Fe3Al [Fm-3m] / HSE06 (remark: doubtful: the run may have ended in a false, metastable or unconverged electronic or spin state) / minimum optical phonon frequency ω_min at the Γ point (imaginary modes negative) 158.7 cm^-1
V₂PdSi₂ [Immm, #71], with the lattice vectors of Ti₂PdSi₂ / PBEsol / minimum optical phonon frequency ω_min at the Γ point (imaginary modes negative) 100.9 cm^-1
Na₂HgTe [Fm3̄m, #225] / PET-OMat-S (machine-learned potential) / minimum optical phonon frequency ω_min at the Γ point (imaginary modes negative) 48.29 cm^-1
V₂PdAgS₄ [P3̄m1, #164] / PET-MAD-S 1.6 (machine-learned potential) / minimum optical phonon frequency ω_min at the Γ point (imaginary modes negative) 34.93 cm^-1
Cd₃ZnSe₃Te [Cm, #8], [100] axis strained uniaxially by +0.75% / Stillinger-Weber (force field) / minimum optical phonon frequency ω_min at the Γ point (imaginary modes negative) 65.46 cm^-1
cubic perovskite barium zirconate / LDA / minimum optical phonon frequency ω_min at the Γ point (imaginary modes negative) 101.2 cm^-1 / average ε∞ 4.921 / n_avg (long-wavelength limit, mean over directions) 2.218 / double refraction (ne − no) 0.000 [expt.: electronic permittivity 4]
Sc4BiSb3S4 [I4mm] / r²SCAN / minimum optical phonon frequency ω_min at the Γ point (imaginary modes negative) 47.93 cm^-1
L12 TiIr₃, +1% isotropic strain within the (001) plane / SevenNet-0 (machine-learned potential) / minimum optical phonon frequency ω_min at the Γ point (imaginary modes negative) 71.26 cm^-1
Cs₂KAgF₆ [Fm3̄m, #225] / r²SCAN (remark: doubtful: a missing or small moment may come from starting with too little spin, or none) / minimum optical phonon frequency ω_min at the Γ point (imaginary modes negative) -121.2 cm^-1
ZrHf₂SSe₅ [P3m1, #156], under 1.5 GPa / r²SCAN+rVV10 / minimum optical phonon frequency ω_min at the Γ point (imaginary modes negative) 22.66 cm^-1
Re₃S₂SeTe₃ [Cm, #8], under 6 GPa / rVV10 / minimum optical phonon frequency ω_min at the Γ point (imaginary modes negative) 59.64 cm^-1
Ca₄GeTe₅ [I4/mmm, #139] / r²SCAN / minimum optical phonon frequency ω_min at the Γ point (imaginary modes negative) -125.5 cm^-1